compound; space group; case; functional; remark; result
Hf5 Pt3; I4/mcm, no. 140; V_Pt (q = 0) center (8-fold site), 32-atom cell; PBEsol; -; density of states within about 0.4 eV of the Fermi level 1.062 states/eV per atom
Ca2 Cu2 Si1; C2/c, no. 15; -; PBEsol; -; volume 19.0 Å³/atom
Ag4CuIn; P4/mmm; -; MACE-MPA-0 (machine-learned potential); -; formation energy 0.04 eV/atom
Ni2 Pd1 Sc3; P4/mmm, no. 123; (110) facet, 8.9 Å film; r2SCAN+rVV10; -; surface energy 1.56 J/m2
Cr2 Hf1; Fd-3m, no. 227; V_Hf (q = 0) center, 24-atom cell; WC; -; density of states within about 0.4 eV of the Fermi level 1.094 states/eV per atom
NiAuSn3; P21/c; -; HISS; -; calculated band gap 0.00 eV
Ag1 Cr3 O8; P-1, no. 2; -; r2SCAN; -; largest spin moment on one atom 2.405 μB
CoPt2Pd; P4/mmm; -; PBEsol; -; volume 13.9 Å³/atom
Al2 Fe3 Ti1; P4/mmm, no. 123; (101) facet, 10.9 Å film; PBEsol+DMFT; -; "largest lasting moment of a d shell in the paramagnet 1.991 μB; largest instantaneous moment of a d shell 2.416 μB; mass enhancement of the quasiparticles 2.812"
CdI2; -; sheet; HISS; -; ionization potential 7.37 eV
Mo3VSe8; Pmm2; neutral Mo vacancy (site 3 of 3), 24-atom cell; LDA; -; density of states within about 0.4 eV of the Fermi level 0.653 states/eV per atom
Ga2 Pb7; P-31m, no. 162; -; r2SCAN; -; formation energy 0.08 eV/atom
Al3 As1 In4 Sb6; Cm, no. 8; -; HSE06; -; "calculated widest gap near the Fermi level 0.921 eV; calculated gap between filled and empty levels 0.921 eV"
Pd2AuIn2; -; (100) film, about 11 Å thick (on the ordered crystal's own axes), with Sn for the outermost In; PBEsol; -; "mean distance to the nearest neighbour 2.730 Å; height between the outermost atoms 9.597 Å; distance from a replaced site to the nearest atom of the rest of the film 2.795 Å"
ordered Mg0.25Cd0.5Zn0.25Te0.5S0.5; Cmm2, no. 35; -; r2SCAN; -; volume 27.8 Å³/atom
Bi1 K4 Rb2 Sb1; P-6m2, no. 187; Sr_Rb center (next to 3 Bi and 6 K), 25% Sr; AM05; doubtful; "net spin moment of the cell 0.440 μB; largest spin moment on one atom 0.071 μB"
Ag1 Al3 Ge2 La3; P-62m, no. 189; -; PBEsol; -; "elastic constant C33 144.7 GPa; elastic constant C44 69.13 GPa; Poisson's ratio (Hill average) 0.290; longitudinal speed of sound in a polycrystal 4.486 km/s; transverse speed of sound in a polycrystal 2.440 km/s; elastic Debye temperature 286.9 K"
ordered Rb2Se0.25S0.25Te0.5; P2/m, no. 10; -; MACE-MPA-0+D3(BJ) (machine-learned potential); -; formation energy -1.04 eV/atom
Bi2 N1 Ti6; P-3m1, no. 164; (0001) facet, 14.4 Å film; vdW-DF2; -; density of states within about 0.2 eV of the Fermi level 1.304 states/eV per atom
Ru3CuAl4; Pmmm; neutral Cu vacancy, 32-atom cell, from the pure elements; r2SCAN; -; formation energy 1.12 eV
KNaC2; Pnma; (010) surface, 10.9 Å film; LDA; -; calculated smallest direct gap 3.535 eV
Nb1 Ru5 Si4; P4/mmm, no. 123; -; OFR2; doubtful; density of states within about 0.2 eV of the Fermi level 0.362 states/eV per atom
Ru2Co4NiPtAl8; I4/mmm; -; r2SCAN; -; "longitudinal speed of sound in a polycrystal 6.757 km/s; transverse speed of sound in a polycrystal 3.826 km/s; elastic Debye temperature 548.7 K"
CoNiGe; -; (10-10) film, about 11 Å thick (on the ordered crystal's own axes); BEEF-vdW; doubtful; magnetic moment 0.17 μB/atom